DFT results

At the PBE level, AgW3 [P2/m] (+1% biaxial strain in the (010) plane) shows a longest center-to-vertex distance in the W coordination polyhedron of 3.413 Å and an εzz (z normal to the (010) plane) of -0.929 %.
According to PBE, ordered W0.5Mo0.5 [Cmmm] (-1% biaxial strain in the (010) plane) has a longest center-to-vertex distance in the W coordination polyhedron of 2.757 Å and an εzz (z normal to the (010) plane) of 0.923 %.
At the PBEsol level, WMo5N6 [C2/m] (+2% uniaxial strain along [001]) shows a longest center-to-vertex distance in the W coordination polyhedron of 2.165 Å and an average strain perpendicular to the loading direction of -0.522 %.
At the PBEsol level, WNbAsP3 [Cm] (at 16 GPa) shows a longest center-to-vertex distance in the W coordination polyhedron of 2.629 Å and a volumetric strain of -7.510 %.
At the r2SCAN+D3(BJ) level, ordered NbW0.5Mo0.5Se4 [Pmm2] (-2.25% uniaxial strain along [001]) shows a longest center-to-vertex distance in the W coordination polyhedron of 2.554 Å and an average strain perpendicular to the loading direction of 0.445 %.
At the PBEsol level, TiWO4 [Cmmm] shows a longest center-to-vertex distance in the W coordination polyhedron of 2.013 Å.
According to r2SCAN, WSnO5 [Cm] (at 2.5 GPa) has a longest center-to-vertex distance in the W coordination polyhedron of 2.227 Å and a volumetric strain of -1.869 %.
According to r2SCAN+D3(BJ), WMoS2Se2 [Pm] (+3% biaxial strain in the (001) plane) has a longest center-to-vertex distance in the W coordination polyhedron of 2.546 Å and an εzz (z normal to the (001) plane) of -1.607 %.
At the PBE level, ordered Cd0.5Zn0.5WO4 [P2] (+1.6% uniaxial strain along [001]) shows a longest center-to-vertex distance in the W coordination polyhedron of 2.118 Å and an average strain perpendicular to the loading direction of -0.682 %.
According to r2SCAN, WTiGe2 [Pmm2] (-0.75% uniaxial strain along [001]) has a longest center-to-vertex distance in the W coordination polyhedron of 3.136 Å and an average strain perpendicular to the loading direction of 0.225 %.